Calculations on wurtzite-structure AlN containing 8.33 at.% magnesium and 8.33 at.% germanium relative to total cations (zero external stress, random alloy modelled by one Al40Mg4Ge4N48 SQS) with HSE06 (remark: the same calculation in r2SCAN+rVV10 missed its lab check) yield a thickness-mode electromechanical coupling coefficient kt² of 6.9 %.
Calculations on wurtzite Al0.75Sc0.25N with Si on 6.25% of the cation sites and compensating vacancies on 2.08% of the cation sites ((0001) film at 0% biaxial strain, one quasi-random Al32Sc12Si3N48 cell) with r2SCAN+rVV10 (remark: this method missed its lab check) yield a thickness-mode electromechanical coupling coefficient kt² of 16.0 %.
With LDA, we obtain for wz-GaN with a cation-site Lu concentration of 8.33% ((0001) growth plane, -3% biaxial strain, disorder represented by a single quasi-random Ga44Lu4N48 supercell) (remark: not checked against measurements) a thickness-mode electromechanical coupling coefficient kt² of 0.7 %.
Calculations on w-AlN with 6.25% Si and 2.08% compensating vacancies on the cation sublattice (zero external stress, random alloy modelled by one Al44Si3N48 SQS) with PBEsol (remark: the same calculation in r2SCAN+rVV10 missed its lab check) yield a thickness-mode electromechanical coupling coefficient kt² of 7.8 %.
Calculations on wurtzite-structure GaN containing 16.7 at.% zinc and 16.7 at.% zirconium relative to total cations ((0001) growth plane, 0% biaxial strain, disorder represented by a single quasi-random Ga32Zn8Zr8N48 supercell) with r2SCAN (remark: not checked against measurements) yield a thickness-mode electromechanical coupling coefficient kt² of 7.3 %.
Calculations on wurtzite-structure AlN containing 25 at.% beryllium and 25 at.% germanium relative to total cations (zero external stress, random alloy modelled by one Al24Be12Ge12N48 SQS) with LDA (remark: the same calculation in r2SCAN+rVV10 missed its lab check) yield a thickness-mode electromechanical coupling coefficient kt² of 3.3 %.
With PBEsol, we obtain for wz-GaN with a cation-site Lu concentration of 16.7% ((0001) growth plane, -1% biaxial strain, disorder represented by a single quasi-random Ga40Lu8N48 supercell) (remark: not checked against measurements) a thickness-mode electromechanical coupling coefficient kt² of 2.9 %.
Calculations on wurtzite-structure GaN containing 12.5 at.% strontium and 12.5 at.% germanium relative to total cations (zero external stress, random alloy modelled by one Ga36Sr6Ge6N48 SQS) with PBEsol (remark: not checked against measurements; the gap is narrow, which makes responses unsure) yield a thickness-mode electromechanical coupling coefficient kt² of 1.6 %.
Calculations on wz-Al0.83Sc0.17N with a cation-site Y concentration of 12.5% (zero external stress, random alloy modelled by one Al34Sc8Y6N48 SQS) with r2SCAN (remark: the same calculation in r2SCAN+rVV10 missed its lab check) yield a thickness-mode electromechanical coupling coefficient kt² of 15.5 %.
Calculations on wz-Ga0.75Sc0.25N with a cation-site Y concentration of 12.5% (zero external stress, random alloy modelled by one Ga30Sc12Y6N48 SQS) with r2SCAN+rVV10 (remark: not checked against measurements) yield a thickness-mode electromechanical coupling coefficient kt² of 15.8 %.
Calculations on wurtzite ZnO with Mg on 33.3% of the cation sites ((0001) film at -1% biaxial strain, one quasi-random Zn32Mg16O48 cell) with r2SCAN (remark: not checked against measurements) yield a thickness-mode electromechanical coupling coefficient kt² of 8.9 %.
Calculations on wurtzite-structure GaN containing 16.7 at.% calcium and 16.7 at.% silicon relative to total cations (zero external stress, random alloy modelled by one Ga32Ca8Si8N48 SQS) with PBEsol (remark: not checked against measurements; functionals disagree widely) yield a thickness-mode electromechanical coupling coefficient kt² of 1.9 %.
With PBEsol, we obtain for wurtzite-structure GaN with an overall cation-site Sc fraction of 41.7% and the dopants placed only in every other basal plane (Ga28Sc20N48 supercell, cell shape and volume relaxed to zero stress) (remark: not checked against measurements) a thickness-mode electromechanical coupling coefficient kt² of 7.2 %.
With r2SCAN, we obtain for wurtzite GaN with Sc on 33.3% of the cation sites, with the dopants filling adjacent basal planes in turn (stress-free, Ga32Sc16N48 cell) (remark: not checked against measurements) a thickness-mode electromechanical coupling coefficient kt² of 2.7 %.
Calculations on wurtzite AlN with Mg on 8.33% of the cation sites and Zr on 8.33% of the cation sites (stress-free, one quasi-random Al40Mg4Zr4N48 cell) with r2SCAN (remark: the same calculation in r2SCAN+rVV10 missed its lab check) yield a thickness-mode electromechanical coupling coefficient kt² of 10.3 %.
With PBEsol, we obtain for wz-GaN with a cation-site Lu concentration of 33.3% ((0001) growth plane, -2% biaxial strain, disorder represented by a single quasi-random Ga32Lu16N48 supercell) (remark: not checked against measurements) a thickness-mode electromechanical coupling coefficient kt² of 4.2 %.
Calculations on wz-AlN with a cation-site Sc concentration of 33.3% ((0001) growth plane, -2% biaxial strain, disorder represented by a single quasi-random Al32Sc16N48 supercell) with r2SCAN+rVV10 (remark: this method missed its lab check) yield a thickness-mode electromechanical coupling coefficient kt² of 10.8 %.
With LDA, we obtain for wz-Al0.83Sc0.17N with a cation-site Lu concentration of 8.33% (zero external stress, random alloy modelled by one Al36Sc8Lu4N48 SQS) (remark: the same calculation in r2SCAN+rVV10 missed its lab check) a thickness-mode electromechanical coupling coefficient kt² of 18.3 %.
Calculations on wz-ZnO with Mg on 50% of all cation sites, added plane by plane to adjacent (0001) layers (Zn24Mg24O48 supercell, cell shape and volume relaxed to zero stress) with r2SCAN (remark: not checked against measurements) yield a thickness-mode electromechanical coupling coefficient kt² of 15.7 %.
With r2SCAN+rVV10, we obtain for wz-AlN with a cation-site Sc concentration of 50% ((0001) growth plane, -3% biaxial strain, disorder represented by a single quasi-random Al24Sc24N48 supercell) (remark: this method missed its lab check) a thickness-mode electromechanical coupling coefficient kt² of 20.2 %.
With PBEsol, we obtain for wz-AlN with a cation-site La concentration of 16.7% ((0001) growth plane, +2% biaxial strain, disorder represented by a single quasi-random Al40La8N48 supercell) (remark: the same calculation in r2SCAN+rVV10 missed its lab check) a thickness-mode electromechanical coupling coefficient kt² of 8.0 %.
With LDA, we obtain for wz-GaN with a cation-site In concentration of 16.7% ((0001) growth plane, +2% biaxial strain, disorder represented by a single quasi-random Ga40In8N48 supercell) (remark: not checked against measurements) a thickness-mode electromechanical coupling coefficient kt² of 3.7 %.